| Formula | Symmetry | System | Method | Result |
|---|---|---|---|---|
| alpha-yttrium sulfide fluoride | - | - | HSE06 | calculated Eg (direct) 2.162 eV; optical transition energy (median) 7.184 eV |
| CaSc2O4 | Pnma | +5.4% shear strain between [100] and [010] | BLYP | calculated Eg (direct) 3.506 eV |
| C5N4 | R3c | at 2 GPa | PBEsol+D3(BJ) | calculated Eg (direct) 5.124 eV |
| triclinic C22H12N2O2S | P-1 | under 2 GPa | HSE06+D3(BJ) | calculated Eg (direct) 1.397 eV |